Relaxed structures from a DFT study of interstitial H near the interface of GeO2 on Ge(001)

They can include metastable forms and reference structures, such as a clean host or a free molecule. Learned potentials proposed many of the starting structures, and made any amorphous part.

A periodic cell (Ge248H13O126, net moment 1 μB), relaxed in HSE06:
387
Lattice="11.3532 11.3532 0 -11.3532 11.3532 0 0.4811 -0.3806 28.5721" pbc="T T T"
O -3.174 13.393 -0.003
O 8.138 13.396 0.004
H -7.066 9.333 0.057
H 4.332 9.304 0.077
O -6.378 16.133 0.085
O 5.002 16.193 0.147
O -5.495 11.904 0.576
O 5.812 11.888 0.567
O -2.767 8.238 0.813
O -8.207 14.149 0.826
O 3.153 14.181 0.855
O -2.863 19.506 0.882
H -0.187 5.434 1.047
H -0.186 16.801 1.069
Ge 2.014 7.419 1.295
Ge -1.581 9.473 1.333
Ge -4.112 12.721 1.338
Ge 7.208 12.687 1.334
Ge 1.996 18.788 1.333
Ge -1.631 20.751 1.252
Ge -9.39 12.971 1.423
Ge -1.175 4.37 1.529
Ge -7.506 9.16 1.496
Ge 3.849 9.161 1.505
Ge 1.971 12.998 1.461
Ge -7.093 15.359 1.502
Ge 4.273 15.379 1.536
Ge -1.165 15.728 1.554
Ge -3.896 7.115 1.658
Ge -3.984 18.383 1.715
Ge 0.151 2.722 2.735
Ge 2.924 5.617 2.748
Ge 0.19 8.379 2.679
Ge 8.608 11.144 2.655
Ge -8.315 11.156 2.723
Ge -2.735 11.188 2.676
Ge 3.046 11.167 2.73
Ge 0.163 19.748 2.709
Ge -5.453 14.126 2.833
Ge 0.171 14.096 2.766
Ge 5.903 14.116 2.837
Ge 2.93 16.986 2.766
Ge 5.697 8.336 2.894
Ge -5.62 8.357 2.855
Ge -2.623 5.584 3.032
Ge -2.631 16.913 3.062
Ge -1.277 12.608 4.107
Ge 10.051 12.591 4.084
Ge 1.532 4.167 4.177
Ge 7.17 9.847 4.177
Ge -9.842 9.865 4.173
Ge -4.172 9.858 4.174
Ge 1.513 9.867 4.163
Ge -6.874 12.596 4.16
Ge 4.485 12.595 4.176
Ge 1.54 15.541 4.204
Ge -4.106 4.151 4.316
Ge 4.363 6.886 4.297
Ge -1.147 7.027 4.277
Ge -4.111 15.486 4.34
Ge 4.395 18.262 4.278
Ge -1.154 18.372 4.295
Ge -8.344 14.068 5.535
Ge 3.014 14.071 5.543
Ge -2.646 2.678 5.603
Ge -8.391 8.415 5.595
Ge -2.686 8.448 5.575
Ge 2.941 8.407 5.601
Ge 0.109 11.245 5.609
Ge -2.648 14.019 5.623
Ge -2.692 19.8 5.578
Ge 0.099 22.604 5.601
Ge 0.193 5.56 5.686
Ge -5.509 11.242 5.669
Ge 5.843 11.236 5.677
Ge -5.552 16.886 5.721
Ge 0.19 16.912 5.708
Ge 5.809 16.893 5.711
Ge -1.257 4.123 7.037
Ge -4.087 7.015 7.014
Ge -6.954 9.81 7.031
Ge -1.298 9.837 7.049
Ge 4.389 9.805 7.03
Ge 10.053 9.839 7.046
Ge -9.793 12.679 6.97
Ge 1.566 12.678 6.976
Ge -4.092 18.367 7.017
Ge 1.591 6.986 7.083
Ge -4.075 12.644 7.07
Ge 7.283 12.652 7.059
Ge -6.97 15.444 7.069
Ge -1.257 15.469 7.05
Ge 4.391 15.451 7.065
Ge 1.601 18.347 7.079
Ge -2.686 5.575 8.417
Ge -8.383 11.256 8.401
Ge 2.969 11.253 8.406
Ge -2.69 16.926 8.419
Ge 0.135 19.759 8.449
Ge 0.178 2.723 8.451
Ge 3.001 5.552 8.493
Ge -5.51 8.408 8.453
Ge 0.129 8.4 8.454
Ge 5.836 8.406 8.453
Ge -2.681 11.239 8.51
Ge 8.673 11.246 8.504
Ge -5.514 14.057 8.468
Ge 0.178 14.067 8.459
Ge 5.843 14.06 8.463
Ge 3.005 16.908 8.49
Ge -4.099 4.173 9.839
Ge -9.774 9.83 9.83
Ge 1.575 9.828 9.832
Ge -6.968 12.647 9.849
Ge 4.388 12.649 9.845
Ge -4.101 15.524 9.841
Ge -1.232 1.313 9.889
Ge 1.572 4.133 9.902
Ge -6.908 6.98 9.883
Ge -1.288 6.973 9.868
Ge 4.442 6.979 9.885
Ge -4.117 9.819 9.907
Ge 7.233 9.824 9.9
Ge -1.232 12.66 9.895
Ge 1.576 15.485 9.9
Ge -1.284 18.327 9.862
Ge -2.657 2.788 11.248
Ge -2.658 14.138 11.249
Ge 0.193 -0.133 11.282
Ge 3.014 2.713 11.312
Ge 5.843 5.545 11.302
Ge 0.137 5.566 11.289
Ge -8.341 8.434 11.259
Ge -2.693 8.387 11.312
Ge 3.01 8.435 11.259
Ge 8.661 8.39 11.303
Ge -5.582 11.238 11.286
Ge 0.192 11.215 11.288
Ge 5.772 11.24 11.284
Ge 3.016 14.064 11.312
Ge 0.139 16.918 11.284
Ge 5.843 16.899 11.301
Ge 1.589 7.006 12.638
Ge -4.153 12.742 12.573
Ge 7.2 12.745 12.571
Ge 1.59 18.355 12.635
Ge 1.624 1.25 12.719
Ge 4.422 4.147 12.739
Ge -1.257 4.161 12.743
Ge -4.123 6.967 12.729
Ge 7.231 6.97 12.724
Ge -1.221 9.796 12.694
Ge 10.132 9.798 12.686
Ge 1.625 12.602 12.72
Ge -1.254 15.513 12.74
Ge 4.423 15.499 12.739
Ge -6.978 9.835 12.763
Ge 4.374 9.837 12.762
Ge -2.728 11.315 13.886
Ge 8.626 11.317 13.881
Ge 0.218 2.689 14.08
Ge 2.968 5.607 14.089
Ge -5.577 8.371 14.144
Ge 0.237 8.379 14.133
Ge 5.776 8.372 14.14
Ge 0.22 14.041 14.081
Ge -5.5 14.068 14.142
Ge 5.856 14.07 14.144
Ge 2.966 16.956 14.092
Ge 0.235 19.73 14.125
Ge -2.683 5.6 14.161
Ge -2.68 16.954 14.155
Ge -8.362 11.237 14.274
Ge 2.99 11.236 14.279
Ge -4.05 9.866 15.31
Ge 7.302 9.869 15.303
Ge -1.292 12.61 15.362
Ge 10.06 12.609 15.36
Ge 1.62 4.128 15.486
Ge 1.618 15.478 15.496
Ge -4.097 4.166 15.563
Ge -1.185 6.971 15.554
Ge 4.272 7.035 15.616
Ge -6.834 12.619 15.643
Ge 4.52 12.621 15.643
Ge -4.098 15.521 15.554
Ge -1.184 18.322 15.553
Ge 4.273 18.383 15.616
Ge 1.551 9.778 15.725
Ge 1.553 21.129 15.713
Ge -2.189 8.957 16.563
Ge 9.161 8.956 16.555
Ge -0.465 10.786 16.723
Ge 10.89 10.777 16.707
Ge -2.407 2.884 16.778
Ge -2.411 14.24 16.772
Ge 3.338 3.046 16.898
Ge -0.009 5.273 16.882
Ge 5.645 5.468 16.872
Ge -5.328 11.137 16.9
Ge 6.027 11.139 16.897
Ge 3.338 14.395 16.91
Ge -0.014 16.625 16.888
Ge 5.642 16.818 16.88
O -1.248 4.091 17.295
Ge 2.951 8.405 17.28
O -1.262 15.451 17.302
Ge 2.952 19.759 17.27
O 4.498 4.258 17.49
O 4.492 15.613 17.502
H -4.434 11.988 17.801
H 6.923 11.989 17.797
H 0.584 5.647 18.22
O -4.954 6.417 18.178
O 6.404 6.417 18.172
O -2.924 8.812 18.176
O 8.424 8.826 18.17
H 0.577 16.996 18.229
O 10.84 11.505 18.335
O -2.898 13.511 18.314
O 8.462 13.518 18.325
O 2.564 2.461 18.374
Ge -6.648 9.725 18.387
Ge 4.709 9.728 18.387
O -0.525 11.519 18.35
O 2.575 13.799 18.388
O 2.104 7.43 18.573
O 2.094 18.79 18.556
O -0.658 7.497 19.347
O -7.387 11.07 19.265
O 3.981 11.071 19.276
O -0.664 18.864 19.332
O -5.833 8.726 19.609
O 5.53 8.73 19.605
O 1.119 9.731 19.639
O -4.589 15.259 19.559
O 6.751 15.258 19.565
Ge -4.976 7.215 19.734
Ge 6.384 7.219 19.726
Ge -2.137 8.4 19.669
Ge -2.139 19.768 19.662
O 1.123 21.083 19.678
Ge 0.975 8.003 19.792
Ge -3.094 14.366 19.81
Ge 8.258 14.384 19.815
Ge 0.971 19.352 19.784
Ge -0.245 10.792 19.9
Ge 11.11 10.799 19.895
Ge 2.635 2.981 20.032
O -1.71 4.02 20.149
Ge 2.645 14.308 20.051
O -1.696 15.325 20.169
O 3.875 4.177 20.261
O 3.867 15.524 20.284
O 1.143 3.788 20.393
O -3.382 7.475 20.441
O 7.977 7.48 20.434
O 1.138 15.074 20.426
O -1.609 9.852 20.495
O 9.742 9.865 20.49
Ge -5.826 15.771 20.7
Ge 5.522 15.766 20.717
O 0.225 0.728 20.94
O -5.692 6.137 20.923
O 5.667 6.14 20.913
Ge -7.369 11.599 20.91
Ge 4.01 11.584 20.927
O 0.229 12.042 20.979
O -8.45 12.949 21.05
O 2.93 12.934 21.076
O -3.31 13.264 21.141
Ge -0.362 3.939 21.246
O 8.061 13.29 21.155
O -5.746 12.064 21.341
O 5.635 12.053 21.349
Ge -0.364 15.215 21.282
O 1.246 7.632 21.475
O 1.249 18.924 21.451
O -7.838 10.272 21.924
O 3.527 10.251 21.926
O -0.43 5.467 22.029
Ge -4.768 13.282 22.099
Ge 6.602 13.277 22.114
O -0.411 16.74 22.068
O -5.458 14.887 22.16
O 5.897 14.877 22.173
O -0.588 2.794 22.526
Ge -0.064 1.144 22.606
O -5.679 8.424 22.593
O 5.67 8.401 22.591
O -0.622 14.07 22.563
Ge -0.044 12.434 22.654
Ge 0.424 18.076 22.747
Ge 0.426 6.764 22.764
O 10.049 11.438 23.146
Ge -6.922 9.524 23.194
Ge 4.435 9.503 23.203
O -1.187 11.297 23.252
O 3.359 2.971 23.545
O -0.943 18.869 23.541
O -0.921 7.554 23.6
O 1.297 1.048 23.701
O -3.666 6.429 23.695
O 1.334 12.394 23.719
O -4.368 12.904 23.733
O 7.005 12.887 23.745
O 3.419 14.27 23.659
O -3.677 17.753 23.685
Ge -5.25 7.184 23.774
Ge 6.096 7.158 23.767
H 3.917 3.647 23.943
O 1.697 6.295 23.864
O 1.689 17.657 23.878
O 4.648 6.14 23.959
O 4.657 17.515 23.98
O -8.116 8.643 24.103
O 3.248 8.636 24.14
H 3.939 14.977 24.053
O -6.29 10.83 24.169
O 5.079 10.813 24.156
Ge 3.172 18.315 24.548
Ge 2.116 2.327 24.569
Ge -2.13 6.722 24.585
Ge 3.174 6.944 24.555
O -3.392 10.382 24.562
O 7.97 10.353 24.558
Ge -4.751 11.47 24.632
Ge 6.612 11.45 24.639
Ge 2.127 13.648 24.637
Ge -2.14 18.064 24.557
Ge 9.584 11.036 24.779
O 0.974 3.586 24.905
Ge -1.794 11.074 24.878
O 1.036 14.963 24.969
O -1.335 5.248 25.088
O -1.345 16.59 25.063
O -5.314 8.232 25.182
O 6.033 8.195 25.182
O -0.718 21.075 25.252
O -0.911 9.79 25.632
H 9.608 12.214 25.731
H -1.825 12.355 25.687
Ge -0.15 4.328 25.986
O -2.628 7.609 26.016
O -8.454 13.045 26.003
Ge -0.14 15.722 25.986
O -2.618 18.99 25.977
O 2.825 12.916 26.057
O -9.467 10.386 26.155
O 3.061 6.674 26.277
O -4.839 12.026 26.286
O 6.484 11.991 26.291
O 3.03 18.11 26.278
Ge -4.256 7.998 26.532
Ge 7.102 7.981 26.527
O 1.681 10.263 26.452
Ge 0.361 21.027 26.593
O -0.994 3.021 26.796
O -0.953 14.408 26.814
O 0.5 7.777 26.929
Ge 0.194 9.483 26.914
Ge -8.557 11.616 26.971
Ge 2.682 11.528 27.082
O 0.569 19.39 27.112
O 0.794 5.142 27.218
O 0.699 16.672 27.195
O -4.961 6.605 27.293
O 6.425 6.579 27.293
Ge 1.727 6.628 27.434
O -7.074 10.847 27.44
O 4.22 10.773 27.426
O -4.423 9.441 27.495
O 6.908 9.425 27.485
Ge -5.333 10.947 27.549
Ge 5.958 10.913 27.545
Ge 1.717 18.091 27.459
O -3.259 4.337 27.672
O -3.247 15.676 27.687
O 10.965 10.608 27.889
H 0.282 -0.12 28.231
Ge -2.011 3.228 28.219
Ge -1.978 14.591 28.233
Ge -4.413 5.41 28.448
O -9.499 11.964 28.429
O -0.493 9.921 28.463
O 1.817 11.989 28.524
Ge -4.436 16.718 28.452

A periodic cell (Ge248H13O126, charge -1), relaxed in HSE06:
387
Lattice="11.3532 11.3532 0 -11.3532 11.3532 0 0.4811 -0.3806 28.5721" pbc="T T T"
H -7.078 9.375 0.026
O -6.439 16.13 0.025
H 4.331 9.315 0.093
O 8.169 13.37 0.055
O 4.962 16.231 0.142
O -5.506 11.902 0.569
O 5.823 11.9 0.592
Ge -1.83 20.717 0.734
O -2.786 8.241 0.803
O -8.193 14.202 0.841
O 3.139 14.19 0.848
O -3.068 19.393 0.766
H -0.234 5.47 1.027
H -0.222 16.815 1.058
Ge 2.018 7.433 1.305
Ge -1.595 9.476 1.308
Ge -4.126 12.727 1.335
Ge 1.905 18.867 1.291
Ge 7.237 12.653 1.396
Ge -9.409 13.039 1.358
Ge -7.55 9.187 1.456
Ge 3.85 9.171 1.522
Ge 1.968 13.001 1.456
Ge -7.085 15.409 1.5
Ge 4.242 15.406 1.533
Ge -1.2 4.406 1.557
Ge -1.196 15.745 1.556
Ge -3.924 7.13 1.658
Ge -4.084 18.315 1.73
Ge -0.053 19.893 2.514
Ge 8.695 11.047 2.578
Ge 0.129 2.737 2.724
Ge 0.178 8.392 2.669
Ge -8.377 11.18 2.669
Ge -2.746 11.192 2.666
Ge 3.046 11.183 2.74
Ge 0.158 14.109 2.749
Ge 2.874 17.034 2.708
Ge 2.922 5.642 2.767
Ge -5.661 8.384 2.826
Ge -5.46 14.147 2.825
Ge 5.891 14.137 2.817
Ge 5.678 8.341 2.926
Ge -2.654 5.614 3.051
Ge -2.65 16.928 3.077
Ge 7.193 9.874 4.147
Ge -6.916 12.609 4.118
Ge -1.288 12.619 4.096
Ge 10.011 12.583 4.051
Ge 1.421 21.203 4.072
Ge 1.519 4.174 4.168
Ge -4.196 9.866 4.157
Ge 1.502 9.88 4.161
Ge 4.484 12.62 4.175
Ge 1.527 15.569 4.179
Ge 4.353 18.279 4.244
Ge -1.144 18.434 4.224
Ge -4.135 4.164 4.319
Ge 4.342 6.906 4.326
Ge -1.163 7.052 4.279
Ge -4.12 15.49 4.346
Ge -8.36 14.076 5.528
Ge 2.995 14.092 5.526
Ge 2.907 19.797 5.536
Ge -2.657 2.687 5.584
Ge 2.918 8.423 5.617
Ge -2.707 8.468 5.573
Ge -5.542 11.26 5.638
Ge 0.095 11.259 5.604
Ge -2.662 14.022 5.624
Ge -2.704 19.8 5.556
Ge 0.083 22.612 5.561
Ge 0.179 5.571 5.678
Ge 5.845 11.239 5.655
Ge -5.564 16.892 5.727
Ge 0.156 16.948 5.663
Ge 5.776 16.92 5.69
Ge -1.276 4.133 7.025
Ge -4.111 7.027 7.003
Ge -6.992 9.818 6.992
Ge 4.383 9.825 7.023
Ge 10.039 9.85 7.021
Ge -1.314 9.853 7.047
Ge -9.815 12.676 6.95
Ge 1.556 12.696 6.968
Ge 7.272 12.662 7.045
Ge -1.266 15.493 7.029
Ge -4.099 18.38 7.01
Ge 1.579 18.363 7.047
Ge 1.57 6.994 7.087
Ge -4.1 12.647 7.057
Ge -6.987 15.45 7.067
Ge 4.372 15.469 7.054
Ge 0.163 2.728 8.436
Ge -2.703 5.586 8.407
Ge -5.539 8.425 8.431
Ge 5.825 8.416 8.445
Ge -8.399 11.265 8.388
Ge 2.96 11.267 8.402
Ge 0.163 14.088 8.445
Ge 5.831 14.072 8.448
Ge -2.702 16.936 8.414
Ge 0.119 19.771 8.431
Ge 2.987 5.559 8.493
Ge 0.111 8.41 8.456
Ge -2.703 11.251 8.505
Ge 8.664 11.254 8.489
Ge -5.529 14.064 8.465
Ge 2.982 16.928 8.471
Ge -4.111 4.179 9.832
Ge -9.789 9.836 9.82
Ge 1.567 9.837 9.828
Ge -6.982 12.651 9.843
Ge 4.382 12.661 9.841
Ge -4.112 15.533 9.838
Ge -1.244 1.32 9.88
Ge 1.557 4.135 9.896
Ge -6.925 6.99 9.87
Ge -1.305 6.98 9.866
Ge 4.432 6.989 9.881
Ge -4.138 9.824 9.897
Ge 7.226 9.834 9.892
Ge -1.247 12.676 9.884
Ge 1.564 15.501 9.891
Ge -1.294 18.34 9.855
Ge -2.667 2.793 11.245
Ge -2.669 14.149 11.25
Ge 0.181 -0.125 11.277
Ge 3 2.717 11.31
Ge 0.126 5.57 11.285
Ge 5.832 5.555 11.302
Ge -8.355 8.441 11.252
Ge -2.709 8.394 11.306
Ge 3.002 8.441 11.261
Ge 8.651 8.401 11.301
Ge -5.594 11.245 11.284
Ge 0.178 11.226 11.279
Ge 5.767 11.248 11.282
Ge 3.006 14.076 11.303
Ge 0.127 16.929 11.281
Ge 5.831 16.907 11.292
Ge 1.582 7.005 12.638
Ge -4.16 12.747 12.573
Ge 7.198 12.747 12.579
Ge 1.579 18.364 12.636
Ge 1.613 1.252 12.721
Ge -1.264 4.163 12.743
Ge 4.41 4.152 12.737
Ge -4.132 6.969 12.724
Ge 7.225 6.978 12.726
Ge -1.234 9.804 12.686
Ge 10.122 9.81 12.688
Ge 1.616 12.611 12.712
Ge -1.263 15.522 12.743
Ge 4.416 15.502 12.734
Ge -6.989 9.837 12.759
Ge 4.371 9.843 12.764
Ge -2.735 11.319 13.891
Ge 8.626 11.327 13.903
Ge 0.212 2.693 14.087
Ge 2.961 5.609 14.101
Ge -5.583 8.374 14.138
Ge 0.226 8.382 14.126
Ge 0.211 14.042 14.081
Ge -5.51 14.073 14.138
Ge 5.846 14.071 14.148
Ge 2.957 16.956 14.084
Ge 0.225 19.742 14.129
Ge -2.691 5.602 14.16
Ge 5.776 8.381 14.151
Ge -2.686 16.964 14.162
Ge -8.374 11.232 14.275
Ge 2.984 11.246 14.274
Ge -4.059 9.869 15.313
Ge 7.304 9.875 15.328
Ge -1.293 12.604 15.371
Ge 10.062 12.621 15.388
Ge 1.611 4.128 15.503
Ge 1.613 15.477 15.493
Ge -4.102 4.165 15.566
Ge -1.191 6.974 15.553
Ge 4.271 7.04 15.628
Ge -6.843 12.616 15.634
Ge -4.108 15.524 15.553
Ge -1.188 18.336 15.563
Ge 4.273 18.377 15.602
Ge 1.549 9.781 15.713
Ge 4.51 12.623 15.655
Ge 1.542 21.13 15.729
Ge -2.198 8.957 16.565
Ge 9.171 8.974 16.584
Ge -0.463 10.773 16.728
Ge -2.408 2.903 16.799
Ge 10.899 10.803 16.756
Ge -2.424 14.237 16.768
Ge 3.337 3.033 16.904
Ge -0.016 5.286 16.894
Ge 5.643 5.467 16.886
Ge -5.35 11.131 16.903
Ge 6.02 11.143 16.919
Ge 3.328 14.399 16.922
Ge -0.022 16.622 16.883
Ge 5.636 16.816 16.876
O -1.272 4.127 17.331
Ge 2.95 8.422 17.282
O -1.287 15.463 17.287
Ge 2.943 19.723 17.257
O 4.504 4.241 17.488
O 4.49 15.612 17.509
H -4.463 11.978 17.816
H 6.913 12.004 17.815
H 0.584 5.666 18.228
O -4.957 6.417 18.171
O 6.407 6.382 18.208
O -2.934 8.821 18.18
O 8.448 8.827 18.205
H 0.57 16.947 18.234
O -2.887 13.513 18.323
O 2.602 2.425 18.396
Ge -6.672 9.702 18.379
Ge 4.715 9.718 18.417
O -0.472 11.47 18.369
O 10.86 11.525 18.396
O 8.488 13.534 18.351
O 2.56 13.813 18.403
O 2.118 18.687 18.518
O 2.076 7.464 18.563
O -7.414 11.026 19.291
O 3.98 11.045 19.321
O -0.661 18.781 19.33
O -0.67 7.52 19.366
O 1.141 20.982 19.485
O -5.838 8.719 19.6
O 5.524 8.693 19.624
O -4.582 15.233 19.604
O 6.807 15.288 19.602
Ge -4.981 7.209 19.728
Ge -2.153 8.416 19.678
Ge 0.988 19.267 19.736
Ge -2.105 19.73 19.68
Ge 6.397 7.192 19.76
Ge 0.971 7.982 19.825
O 1.121 9.716 19.832
Ge -3.061 14.375 19.817
Ge 11.2 10.726 19.901
Ge -0.254 10.788 19.948
Ge 8.296 14.384 19.852
Ge 2.695 2.956 20.049
Ge 2.651 14.303 20.072
O 3.865 4.236 20.234
O -1.667 15.34 20.168
O -1.666 3.994 20.256
O 3.912 15.476 20.299
O -3.389 7.471 20.439
O 1.151 3.626 20.451
O 7.995 7.464 20.453
O 9.831 9.805 20.52
O -1.648 9.872 20.509
O 1.173 15.122 20.466
Ge -5.836 15.745 20.722
Ge 5.555 15.763 20.743
O -5.697 6.139 20.922
Ge -7.291 11.536 20.934
O 0.501 0.488 21.03
O 5.715 6.104 20.965
Ge 4.012 11.584 20.965
O 0.151 12.099 20.984
O 2.89 12.906 21.079
O -8.2 13.006 21.106
O -3.256 13.281 21.16
O 8.062 13.253 21.152
O -5.627 11.907 21.333
Ge -0.344 15.273 21.299
Ge -0.328 3.775 21.352
O 1.284 7.426 21.443
O 5.628 12.1 21.355
O 1.273 18.966 21.428
O -7.808 10.243 21.972
O 3.585 10.258 21.994
O -0.419 16.826 22.035
Ge -4.73 13.197 22.074
Ge 6.625 13.282 22.142
O -5.578 14.739 22.142
O 5.946 14.894 22.206
O -0.291 5.218 22.285
O -0.638 2.493 22.481
O -5.624 8.424 22.579
O 5.787 8.425 22.6
O -0.585 14.145 22.597
Ge 0.228 0.995 22.677
Ge -0.066 12.487 22.67
Ge 0.509 6.649 22.811
Ge 0.501 18.096 22.751
Ge -6.882 9.477 23.233
Ge 4.55 9.512 23.234
O -1.241 11.39 23.276
O 1.73 1.226 23.519
O 10.659 11.124 23.471
H -7.177 14.786 23.531
O -0.854 7.485 23.572
O -0.786 18.92 23.648
O 3.267 3.689 23.72
O -3.585 6.423 23.668
Ge -5.176 7.159 23.73
O 1.324 12.384 23.714
O -4.35 12.868 23.723
O 3.45 14.214 23.664
O 1.825 17.553 23.746
O -3.54 17.804 23.691
Ge 6.237 7.217 23.807
O 7.08 12.905 23.76
O 1.789 6.324 23.944
O 4.765 17.453 23.878
O 4.809 6.194 24.021
H 3.996 14.892 24.072
O -8.037 8.552 24.157
O 3.384 8.635 24.183
O -6.251 10.798 24.194
O 5.247 10.817 24.151
Ge 2.259 2.546 24.537
Ge 3.273 18.189 24.51
Ge -2.075 6.721 24.594
Ge 3.301 6.936 24.594
O -3.348 10.352 24.603
O 8.203 10.454 24.586
Ge -4.708 11.441 24.647
Ge 2.155 13.605 24.648
Ge -2.022 18.079 24.603
Ge 6.771 11.453 24.668
O 0.808 3.421 24.885
Ge -1.752 11.055 24.916
Ge 9.777 11.163 24.988
O 1.089 14.924 25.017
O -1.271 16.561 25.031
O -5.281 8.192 25.148
O -1.329 5.263 25.192
O 6.241 8.287 25.194
O -0.775 9.77 25.544
H 9.662 12.555 25.569
H -1.788 12.285 25.8
O -9.476 10.725 25.906
O -8.204 13.232 25.896
Ge -0.134 4.307 26.031
O -2.592 7.661 25.986
O 2.854 12.832 26.04
Ge -0.101 15.7 26.007
O -2.493 18.96 26.05
O 10.513 10.051 26.123
O 3.206 17.753 26.2
O 3.154 6.716 26.322
O -4.798 12.03 26.286
O 6.6 11.974 26.322
O 0.987 19.272 26.37
Ge -4.231 7.999 26.51
O 1.77 10.146 26.516
Ge 7.227 7.983 26.591
Ge 0.748 20.96 26.65
Ge -8.479 11.805 26.844
O -0.952 14.404 26.824
O -0.988 3.038 26.878
O 0.505 7.708 26.94
Ge 0.234 9.422 26.901
Ge 2.737 11.463 27.094
O 0.941 5.078 27.178
O 0.71 16.678 27.207
O -4.915 6.599 27.266
O 6.466 6.575 27.263
Ge 1.853 18.034 27.323
Ge 1.789 6.608 27.435
O 4.3 10.752 27.395
O -7.083 10.908 27.377
O -4.442 9.442 27.466
O 6.995 9.423 27.549
Ge -5.34 10.956 27.539
Ge 6.033 10.906 27.57
O -3.302 4.293 27.702
O -3.281 15.646 27.675
Ge -1.995 14.592 28.234
Ge -2.034 3.223 28.278
O -9.455 12.189 28.28
O -0.524 9.891 28.407
Ge -4.478 16.689 28.434
O 1.09 21.09 28.376
Ge -4.429 5.408 28.453
H -10.072 10.683 28.543
O 1.857 11.943 28.519
O -2.691 13.002 28.569
